an antipolar o-HfO2 (210) film (Pbca, freestanding, 3 cation layers thick) (indexed on a 10.0 × 5.2 × 5.0 Å cell, bare) was studied in r²SCAN+rVV10 (remark: not checked against measurements; it may have no barrier to the lower form; only metastable), where its polar displacement of the cations relative to the anions in the film's middle (out-of-plane magnitude) equals 0.057 Å.